Relaxed structures from a DFT study of an N dangling bond (backed by three Ga) near the interface of SiO2 on the polar faces of GaN

They can include metastable forms and reference structures, such as a clean host or a free molecule. Learned potentials proposed many of the starting structures, and made any amorphous part.

A reaction's end (Ga79H8N75O73Si33), relaxed in HSE06:
268
Lattice="11.4786 0 0 -0.4415 11.4701 0 0.483 -0.349 25.1699" pbc="T T T"
N 2.308 8.866 0.447
N 8.462 7.222 0.515
N 4.596 11.132 0.618
N 9.382 4.202 0.714
N 3.226 5.75 0.725
N 0.123 6.499 0.73
N 5.414 8.028 0.7
N 6.25 4.897 0.754
N 10.713 9.582 0.834
N 1.893 0.478 0.856
N 10.314 1.206 0.917
N 7.198 1.942 0.91
N 1.011 3.486 0.859
N 7.722 10.369 0.858
N 4.112 2.737 0.974
Ga 4.076 9.365 1.228
Ga 8.014 5.452 1.272
Ga 1.884 7.08 1.274
Ga 10.257 7.754 1.261
Ga 7.201 8.563 1.332
Ga 1.032 10.106 1.323
Ga 6.76 0.13 1.396
Ga 3.72 0.899 1.363
Ga 8.978 2.449 1.446
Ga 2.765 4.011 1.442
Ga 11.125 4.757 1.371
Ga 5 6.218 1.379
Ga 0.565 1.72 1.505
Ga 5.88 3.202 1.532
Ga 9.457 10.906 1.5
N 10.251 7.79 3.249
N 4.092 9.332 3.226
N 3.678 0.904 3.34
N 11.146 4.738 3.326
N 8.058 5.511 3.26
N 4.986 6.27 3.318
N 1.899 7.061 3.255
N 7.19 8.55 3.284
N 1.022 10.084 3.284
N 6.752 0.134 3.353
N 0.583 1.691 3.424
N 8.951 2.452 3.396
N 5.868 3.206 3.444
N 2.766 3.992 3.374
N 9.418 10.859 3.422
Ga 0.12 6.537 3.906
Ga 8.507 7.275 3.94
Ga 5.414 8.063 3.926
Ga 2.349 8.83 3.934
Ga 10.743 9.554 3.949
Ga 1.911 0.39 3.968
Ga 10.288 1.184 4.027
Ga 7.19 1.914 4.013
Ga 4.083 2.694 4.006
Ga 0.999 3.488 4
Ga 9.374 4.255 3.966
Ga 6.315 5.012 3.983
Ga 3.216 5.785 3.951
Ga 7.636 10.328 3.974
Ga 4.544 11.092 3.965
N 1.895 0.39 5.92
N 7.174 1.925 5.948
N 0.997 3.472 5.93
N 9.37 4.255 5.915
N 6.304 5.012 5.928
N 3.228 5.773 5.896
N 0.126 6.532 5.878
N 8.505 7.286 5.901
N 5.425 8.059 5.897
N 2.35 8.837 5.894
N 10.748 9.565 5.901
N 7.635 10.331 5.928
N 4.545 11.098 5.927
N 10.286 1.172 5.972
N 4.077 2.703 5.954
Ga 8.939 2.461 6.536
Ga 11.147 4.741 6.529
Ga 1.906 7.047 6.503
Ga 10.27 7.799 6.536
Ga 9.415 10.827 6.544
Ga 6.756 0.137 6.567
Ga 3.651 0.901 6.555
Ga 0.595 1.681 6.565
Ga 5.858 3.226 6.554
Ga 2.75 4.004 6.555
Ga 8.053 5.518 6.591
Ga 4.983 6.28 6.57
Ga 7.188 8.555 6.569
Ga 4.112 9.319 6.573
Ga 1.015 10.089 6.573
N 1.928 7.05 8.431
N 6.765 0.142 8.522
N 3.643 0.905 8.505
N 0.608 1.672 8.521
N 8.921 2.458 8.463
N 5.844 3.233 8.501
N 2.718 4.015 8.495
N 11.14 4.72 8.472
N 4.989 6.276 8.533
N 10.262 7.802 8.489
N 7.197 8.561 8.533
N 4.127 9.319 8.547
N 1.016 10.096 8.548
N 9.435 10.814 8.493
N 8.032 5.514 8.554
Ga 10.269 1.177 9.008
Ga 0.158 6.524 8.996
Ga 7.164 1.952 9.125
Ga 4.05 2.733 9.057
Ga 9.372 4.225 9.124
Ga 2.332 8.799 9.137
Ga 4.546 11.137 9.12
Ga 1.907 0.399 9.223
Ga 0.975 3.464 9.181
Ga 6.264 4.989 9.236
Ga 3.214 5.777 9.173
Ga 8.511 7.288 9.194
Ga 5.462 8.029 9.201
Ga 10.748 9.547 9.203
Ga 7.674 10.345 9.162
N 10.233 1.188 10.884
N 3.986 2.763 10.941
N 0.22 6.525 10.861
N 7.124 1.961 11.072
N 9.355 4.21 11.061
N 3.226 5.77 11.096
N 2.373 8.805 11.085
N 7.741 10.373 11.108
N 4.534 11.155 11.102
N 0.895 3.434 11.202
N 6.215 4.96 11.248
N 8.508 7.275 11.171
N 5.483 8.056 11.22
N 10.791 9.49 11.242
N 1.929 0.41 11.279
Ga 4.128 9.345 11.461
Ga 11.102 4.848 11.597
Ga 6.799 0.164 11.69
Ga 3.747 1.052 11.726
Ga 0.434 1.578 11.69
Ga 8.921 2.419 11.653
Ga 5.718 3.123 11.716
Ga 10.347 7.6 11.66
Ga 9.539 10.913 11.667
Ga 2.714 4.003 11.78
Ga 8.018 5.454 11.764
Ga 1.892 7.004 11.774
Ga 7.269 8.626 11.878
Ga 1.095 10.038 11.916
Ga 4.911 6.272 11.953
O 10.624 6.047 13.049
O 10.961 0.337 13.169
O 4.875 2.058 13.199
H 2.723 3.934 13.309
H 1.67 6.942 13.287
O 6.648 -0.147 13.431
O 8.95 2 13.415
O 8.185 5.309 13.553
O 7.398 8.958 13.668
O 1.48 9.772 13.66
O 4.786 6.384 13.778
Si 9.828 0.936 14.237
Si 9.604 5.581 14.237
Si 7.074 10.375 14.388
O 8.502 11.132 14.726
Si 4.949 2.425 14.804
O 6.049 3.633 14.88
O 3.15 8.068 14.918
Si 2.382 9.488 14.947
O 10.143 4.254 14.958
O 3.549 10.626 14.97
Si 3.924 6.665 15.114
O 3.499 2.912 15.325
O 2.812 5.479 15.308
O 9.617 6.823 15.275
O 10.585 1.684 15.451
O 5.412 1.197 15.732
O 0.975 3.502 15.684
O 6.111 10.256 15.699
Si 10.887 3.206 15.928
Si 2.485 4.022 15.924
O 7.368 5.831 16.032
Si 4.74 11.078 15.975
Si 6.773 4.306 16.167
O 1.525 9.562 16.3
Si 8.516 6.933 16.439
O 4.78 6.767 16.529
O 7.899 3.288 16.7
O 8.186 8.508 16.665
O 10.497 9.853 16.857
O 5.625 4.435 17.306
O 10.341 3.342 17.463
O 2.621 4.118 17.507
Si 0.489 9.578 17.509
Si 9.02 9.637 17.492
O 4.251 10.798 17.489
O 8.113 10.961 17.683
Si 5.269 5.927 17.849
O 9.111 6.454 17.863
Si 8.814 3.195 18.043
O 0.531 8.155 18.302
O 0.902 10.782 18.529
O 6.598 6.425 18.681
O 8.562 1.811 18.816
Si 2.749 4.857 18.916
O 4.063 5.811 18.913
Si 4.887 -0.195 19.022
Si 8.015 0.306 18.99
O 9.379 9.192 19.012
O 8.342 4.353 19.084
Si 8.13 5.961 19.056
O 6.429 0.249 19.157
O 1.46 5.788 19.212
O 4.006 1.143 19.279
Si 0.991 7.288 19.595
O 2.908 3.639 19.943
O 4.029 10.032 20.003
Si 1.2 -0.153 20.057
O 2.269 8.03 20.242
O 1.662 1.382 20.277
Si 3.139 2.084 20.28
O 8.164 11.082 20.336
O 8.6 6.613 20.447
Si 9.438 10.1 20.358
H 11.074 3.248 20.538
O 10.705 11.089 20.488
O 11.228 7.131 20.646
H 10.396 3.186 20.838
Si 2.874 9.36 20.937
O 1.686 10.447 21.045
Si 9.765 7.359 21.29
O 9.475 8.944 21.471
O 3.968 2.188 21.659
O 5.355 0.049 22.355
O 3.248 8.922 22.462
Si 4.834 1.488 22.808
O 9.648 6.76 22.816
O 5.731 8.97 23.428
O 4.935 4.503 23.507
O 1.137 7.657 23.528
O 9.794 2.248 23.631
O 6.04 2.259 23.574
O 8.37 4.425 23.65
O 11.063 4.615 23.565
O 2.34 5.054 23.571
O 1.124 1.187 23.748
O 6.977 6.577 23.666
O 7.793 -0.238 23.827
O 4.278 6.929 23.821
O 8.323 8.647 23.84
Si 2.308 8.705 23.786
Ga 5.607 10.71 23.795
O 9.912 10.662 23.846
Ga 0.778 5.909 23.94
Si 8.531 7.062 23.944
O 1.676 10.209 23.879
O 3.7 1.056 23.953
Ga 6.609 4.017 23.971
Ga 10.858 0.903 24.112
Si 9.799 3.784 24.062
Si 3.787 5.398 24.1
Si 5.741 7.57 24.102
Si 2.323 0.288 24.268
Si 8.448 10.177 24.26
H 1.504 3.082 25.008
H 11.139 9.354 24.989
H 7.653 1.557 25.056
H 4.673 2.403 25.13

A reaction's end (Ga79H8N75O73Si33), relaxed in HSE06:
268
Lattice="11.4786 0 0 -0.4415 11.4701 0 0.483 -0.349 25.1699" pbc="T T T"
N 2.308 8.866 0.443
N 8.462 7.222 0.511
N 4.596 11.131 0.614
N 9.382 4.201 0.71
N 6.25 4.896 0.75
N 3.226 5.749 0.721
N 0.123 6.498 0.726
N 5.414 8.027 0.696
N 10.713 9.581 0.83
N 1.893 0.477 0.852
N 10.314 1.206 0.913
N 7.199 1.941 0.906
N 1.012 3.485 0.855
N 7.722 10.368 0.853
N 4.112 2.736 0.971
Ga 4.076 9.364 1.224
Ga 8.014 5.451 1.268
Ga 1.885 7.079 1.269
Ga 10.257 7.753 1.257
Ga 7.201 8.562 1.328
Ga 1.033 10.105 1.318
Ga 6.76 0.129 1.392
Ga 3.721 0.899 1.359
Ga 8.978 2.448 1.441
Ga 2.765 4.011 1.438
Ga 11.125 4.756 1.367
Ga 5 6.218 1.375
Ga 0.566 1.719 1.501
Ga 5.88 3.201 1.528
Ga 9.457 10.905 1.496
N 10.251 7.789 3.245
N 4.092 9.331 3.222
N 6.752 0.134 3.349
N 3.679 0.903 3.336
N 11.147 4.737 3.322
N 8.059 5.51 3.256
N 4.987 6.269 3.314
N 1.899 7.06 3.251
N 7.19 8.549 3.28
N 1.023 10.083 3.28
N 0.584 1.691 3.42
N 8.952 2.451 3.392
N 5.868 3.205 3.44
N 2.767 3.991 3.37
N 9.418 10.858 3.418
Ga 3.216 5.784 3.947
Ga 0.12 6.536 3.902
Ga 8.507 7.274 3.936
Ga 5.414 8.062 3.922
Ga 2.349 8.829 3.93
Ga 10.743 9.553 3.945
Ga 1.911 0.389 3.964
Ga 10.289 1.183 4.023
Ga 7.191 1.914 4.009
Ga 4.083 2.693 4.002
Ga 1 3.487 3.996
Ga 9.375 4.254 3.962
Ga 6.316 5.011 3.979
Ga 7.637 10.327 3.97
Ga 4.544 11.091 3.961
N 1.895 0.389 5.916
N 7.174 1.924 5.944
N 0.997 3.471 5.926
N 9.371 4.254 5.911
N 6.305 5.011 5.925
N 3.228 5.772 5.892
N 0.127 6.531 5.874
N 8.506 7.285 5.897
N 5.426 8.058 5.893
N 2.351 8.836 5.891
N 10.748 9.565 5.897
N 7.636 10.331 5.924
N 4.546 11.097 5.923
N 10.287 1.171 5.968
N 4.077 2.702 5.95
Ga 8.94 2.461 6.532
Ga 11.148 4.74 6.525
Ga 1.906 7.046 6.5
Ga 10.271 7.798 6.532
Ga 9.415 10.826 6.54
Ga 6.756 0.136 6.563
Ga 3.651 0.901 6.551
Ga 0.595 1.68 6.561
Ga 5.858 3.225 6.551
Ga 2.75 4.003 6.551
Ga 8.053 5.517 6.587
Ga 4.984 6.28 6.567
Ga 7.188 8.554 6.565
Ga 4.112 9.318 6.569
Ga 1.016 10.088 6.569
N 1.928 7.049 8.427
N 6.765 0.141 8.518
N 3.643 0.904 8.501
N 0.608 1.671 8.517
N 8.922 2.458 8.459
N 5.845 3.232 8.497
N 2.719 4.014 8.491
N 11.141 4.719 8.468
N 8.032 5.513 8.55
N 4.989 6.276 8.529
N 10.263 7.801 8.485
N 7.198 8.56 8.529
N 4.128 9.318 8.543
N 1.016 10.095 8.544
N 9.435 10.813 8.489
Ga 10.269 1.176 9.004
Ga 0.159 6.523 8.993
Ga 7.165 1.951 9.121
Ga 4.05 2.732 9.053
Ga 9.372 4.224 9.12
Ga 2.333 8.799 9.133
Ga 4.547 11.136 9.116
Ga 1.908 0.398 9.219
Ga 0.976 3.463 9.177
Ga 6.264 4.988 9.232
Ga 3.215 5.776 9.169
Ga 8.512 7.287 9.19
Ga 5.462 8.028 9.197
Ga 10.749 9.546 9.199
Ga 7.675 10.344 9.158
N 10.234 1.187 10.88
N 3.987 2.762 10.937
N 0.221 6.524 10.857
N 7.125 1.96 11.068
N 9.355 4.21 11.057
N 3.226 5.769 11.092
N 2.373 8.804 11.081
N 7.742 10.372 11.104
N 4.534 11.154 11.098
N 0.896 3.433 11.198
N 6.216 4.959 11.245
N 8.509 7.274 11.168
N 5.484 8.055 11.216
N 10.792 9.489 11.239
N 1.93 0.409 11.275
Ga 4.128 9.344 11.457
Ga 8.922 2.418 11.649
Ga 11.102 4.847 11.593
Ga 6.8 0.164 11.686
Ga 3.747 1.051 11.722
Ga 0.435 1.577 11.686
Ga 5.719 3.122 11.712
Ga 10.348 7.599 11.656
Ga 9.54 10.912 11.663
Ga 2.715 4.002 11.776
Ga 8.019 5.453 11.76
Ga 1.893 7.004 11.77
Ga 4.912 6.271 11.949
Ga 7.27 8.625 11.874
Ga 1.096 10.037 11.912
O 10.625 6.046 13.044
O 10.961 0.336 13.165
O 4.876 2.058 13.195
H 2.723 3.932 13.306
H 1.671 6.941 13.283
O 6.648 -0.148 13.427
O 8.95 1.999 13.411
O 8.186 5.308 13.549
O 7.399 8.957 13.664
O 1.481 9.77 13.656
O 4.787 6.383 13.774
Si 9.829 0.935 14.233
Si 9.604 5.58 14.234
Si 7.075 10.374 14.384
O 8.502 11.131 14.722
Si 4.95 2.424 14.8
O 6.05 3.632 14.877
O 3.151 8.067 14.914
Si 2.383 9.487 14.943
O 10.144 4.253 14.953
O 3.55 10.625 14.967
Si 3.925 6.665 15.11
O 3.501 2.911 15.322
O 2.814 5.478 15.303
O 9.618 6.822 15.271
O 10.586 1.683 15.447
O 5.413 1.196 15.728
O 0.976 3.501 15.679
O 6.112 10.255 15.695
Si 10.889 3.205 15.924
Si 2.486 4.021 15.919
O 7.37 5.83 16.029
Si 4.742 11.077 15.971
Si 6.774 4.305 16.163
O 1.526 9.56 16.297
Si 8.517 6.931 16.435
O 4.782 6.766 16.525
O 7.901 3.286 16.697
O 8.188 8.507 16.662
O 10.498 9.852 16.853
O 5.626 4.434 17.302
O 10.342 3.342 17.459
O 2.621 4.119 17.503
Si 0.491 9.577 17.505
Si 9.022 9.636 17.488
O 4.253 10.797 17.485
O 8.114 10.96 17.679
Si 5.27 5.926 17.846
O 9.113 6.453 17.859
Si 8.816 3.194 18.039
O 0.532 8.154 18.299
O 0.903 10.781 18.525
O 6.6 6.424 18.677
O 8.565 1.81 18.812
Si 2.75 4.857 18.912
O 4.064 5.81 18.909
Si 4.889 -0.196 19.019
Si 8.017 0.305 18.987
O 9.381 9.191 19.009
O 8.343 4.351 19.08
Si 8.131 5.959 19.052
O 6.43 0.249 19.153
O 1.461 5.788 19.209
O 4.008 1.141 19.276
Si 0.992 7.287 19.592
O 2.91 3.638 19.938
O 4.031 10.03 19.999
Si 1.202 -0.154 20.053
O 2.27 8.03 20.239
O 1.662 1.382 20.271
Si 3.14 2.083 20.276
O 8.166 11.081 20.332
O 8.601 6.611 20.444
Si 9.44 10.099 20.355
H 11.089 3.254 20.518
O 10.707 11.088 20.485
O 11.23 7.13 20.643
H 10.405 3.227 20.811
Si 2.876 9.359 20.933
O 1.688 10.448 21.041
Si 9.766 7.358 21.286
O 9.476 8.943 21.467
O 3.968 2.188 21.655
O 5.355 0.048 22.351
O 3.249 8.921 22.458
Si 4.834 1.487 22.805
O 9.649 6.759 22.812
O 5.732 8.97 23.424
O 4.935 4.502 23.503
O 1.138 7.656 23.524
O 9.794 2.247 23.628
O 6.041 2.258 23.57
O 8.371 4.425 23.646
O 11.063 4.614 23.561
O 2.341 5.053 23.567
O 1.125 1.186 23.744
O 6.977 6.576 23.661
O 7.793 -0.239 23.822
O 4.279 6.928 23.817
O 8.323 8.646 23.836
Si 2.309 8.705 23.782
Ga 5.608 10.71 23.791
O 9.912 10.662 23.842
O 3.7 1.056 23.949
Ga 0.779 5.908 23.936
Si 8.531 7.061 23.94
O 1.677 10.209 23.875
Ga 6.61 4.017 23.967
Ga 10.859 0.902 24.108
Si 9.799 3.784 24.058
Si 3.787 5.397 24.095
Si 5.742 7.569 24.098
Si 2.323 0.287 24.264
Si 8.449 10.176 24.256
H 1.504 3.081 25.004
H 11.139 9.353 24.985
H 7.654 1.556 25.052
H 4.673 2.402 25.126
